DFT results

TiZr3Se8 (space group P-3m1) / r2SCAN+D3(BJ) / E_form: -1.50 eV atom⁻¹
Ti4N5 (space group I4/m) / optB88-vdW (remark: doubtful: it includes the strain energy of another functional's geometry) / E_form: -1.96 eV atom⁻¹
Ni3Si4 (space group C2/m) / LDA (remark: doubtful: it includes the strain energy of another functional's geometry) / E_form: -0.50 eV atom⁻¹
HgZrS2 (space group R-3m) / r2SCAN / E_form: -1.33 eV atom⁻¹
CuAu2Pd2 (space group C2/m) / HSE06 (remark: doubtful: it includes the strain energy of another functional's geometry) / E_form: -0.16 eV atom⁻¹
Ti3Hf5C8 (space group C2/m) / PET-OMat-S (machine-learned potential) / E_form: -0.42 eV atom⁻¹
Ir4Co3Ru2 (space group Imm2) / HSE06 (remark: doubtful: it includes the strain energy of another functional's geometry) / E_form: 0.37 eV atom⁻¹
SnPb4SSe4 (space group I4/m) / revTPSS (remark: doubtful: it includes the strain energy of another functional's geometry) / E_form: -0.55 eV atom⁻¹
Hf5ZrFeAs2 (space group Amm2) / r2SCAN / E_form: -0.63 eV atom⁻¹
In3Ca2 (space group Fdd2) / MS-PBEl (remark: doubtful: it includes the strain energy of another functional's geometry) / E_form: -0.46 eV atom⁻¹
SnInAu4Sb2 (space group I4/mmm) / PBEsol / E_form: -0.09 eV atom⁻¹
NiMo4Ta5 (space group P4/mmm) / r2SCAN / E_form: -0.17 eV atom⁻¹